Simulation summary

1. Ruddlesden-Popper phase Ca5Sn4O13, at 0 K, fixed strain, monodomain, Cmc2_1 at zero stress, axes a ≤ b from the undistorted RP cell: r2SCAN+rVV10 with PBEsol's Born charges and ε∞ (remark: not checked against measurements) static relative permittivity along the a axis 13.9, static dielectric constant along b 13.9, static k value in the c direction 15.9